First-principles data

* InFeSc₃ (Pm-3m, no. 221), on the lattice of La3FeIn: PBEsol+SOC average DOS within approximately ±0.2 eV of the Fermi level 1.131 states/eV per atom, largest on-site spin moment 0.002 Bohr magnetons
* MnEr₂BaO₅ (Immm, no. 71): GGA-PBEsol ρ 8.300 g/cm3, average nearest-neighbour interatomic distance 2.184 Å, unit-cell edge length a 3.717 Å, b-axis length 5.752 Å, c 11.36 Å, ⟨dNN⟩ (Mn site, 2-fold coordination) 1.859 Å
* Cd5HgS3Te3 (Cm): mTASK electron effective mass m* 0.15 m0
* Mn8FeCoZn2 (I4/mmm): PET-OMat-S (machine-learned potential) (remark: not the ground state; without LO-TO splitting) ω_max(Γ) 273 1/cm
* ZrV2SeS5 (Cm): rev-vdW-DF2 net spin moment 0.2 μB per atom
* Mg₂BaP₂O₈ (P-3, no. 147): GGA-PBEsol formation energy from the elements -2.8 eV per atom
* ilmenite-type SnCdO₃, -2% uniaxial strain along [11-20]: DFT-LDA computed direct gap Eg,dir 1.087 eV; vs experiment: unstrained SnCdO3 (ilmenite, R-3): band gap 3.07 eV
* AgCu2O4 (Imma), -1.5% biaxial strain in the (010) plane: PET-OMat-S (machine-learned potential) strain-induced change in total energy 2.471 meV per atom, average of the two in-plane principal stresses (tension taken as positive) -2.000 GPa
* Sn₂NbTaZrHf (C2, no. 5): r²SCAN cell volume per atom 21 A^3/atom
* hcp Mg (P63/mmc), +3% biaxial strain in the (0001) plane, other dimensions held: EAM (force field) strain-induced change in total energy 12.63 meV per atom, average of the two in-plane principal stresses (tension taken as positive) 2.854 GPa
* In₃Cr₂Hf₃ (Immm, no. 71): r²SCAN (remark: not the ground state) average DOS within approximately ±0.2 eV of the Fermi level 0.559 states/eV per atom, spin polarization around the Fermi energy -14.51 %, VRH shear modulus G 50.00 GPa, E_VRH 127.9 GPa, largest on-site spin moment 3.193 Bohr magnetons, ν_VRH 0.280
* B19 TiAu (Pmma), -0.75% uniaxial strain along [010]: GGA-PBEsol net spin moment 0.3 μB per atom
* Sn₂MoS₄Se₂ (P-3m1, no. 164): r²SCAN+rVV10 cell volume per atom 22 A^3/atom
* Mg2SnSe4 (Fd-3m): HSE computed band-gap energy 0.4 eV
* PVO₄ (Cmcm, no. 63): PBEsol+DMFT maximum PM-phase persistent d-shell moment 1.942 Bohr magnetons, largest unscreened (instantaneous) d-shell local moment 2.121 Bohr magnetons
* Y₆N₅F (C2/m, no. 12), +2% biaxial strain in the (001) plane, other dimensions held: r²SCAN computed band-gap energy 0.0 eV
* SnTiPb₂O₆ (Pmm2, no. 25): GGA-PBEsol cell volume per atom 13 A^3/atom
* Al₄NiPt₂Ru (Cmmm, no. 65): WC computed band-gap energy 0.0 eV
* Ti₃SiC (Cmcm, no. 63): optB88-vdW (remark: doubtful: it includes the strain energy of another functional's geometry) formation energy from the elements -0.8 eV per atom
* Al₅PdY (P4/mmm, no. 123), +0.5% uniaxial strain along [100]: PET-OMAD-S (machine-learned potential) cell volume per atom 18 A^3/atom
* PdRhMg₄Ge₂ (P-6m2, no. 187): r²SCAN cell volume per atom 17 A^3/atom
* LiBi (P4/mmm): r²SCAN (remark: doubtful) c 4.229 Å; vs experiment: a = 3.361, c = 4.24 Å (α, L1_0)
* Al₄SrBaO₈ (P-31m, no. 162): rigid-ion Morse (force field) (remark: without LO-TO splitting) ω_max(Γ) 835 1/cm
* CoFe5 (Amm2): HSE03 computed band-gap energy 0.0 eV
* V2FeCo3 (C2): PET-OMat-S (machine-learned potential) bulk elastic modulus 175 GPa
* Mn₄Pd₄Fe (C2/m, no. 12): PET-OMat-S (machine-learned potential) (remark: not the ground state) cell volume per atom 15 A^3/atom
* BaSrIn4O8 (P-31m): SG4 hole effective mass (harmonic mean over directions) 3.067 m0
* AlGa₄In₂Sb₇ (R3m, no. 160): GGA-PBEsol cell volume per atom 30 A^3/atom
* Mg2Cd4Se2S3Te (Cm): SevenNet-l3i5+D3(BJ) (machine-learned potential) cell volume per atom 27 A^3/atom
* Rh₈W₃Mo (P-1, no. 2): BEEF-vdW (remark: doubtful: it includes the strain energy of another functional's geometry) formation energy from the elements -0.2 eV per atom
* AuIrHf (Cmcm, no. 63): HSE formation energy from the elements -0.7 eV per atom
* Pb₃Gd₅C (P-6c2, no. 188): PBE+U cell volume per atom 27 A^3/atom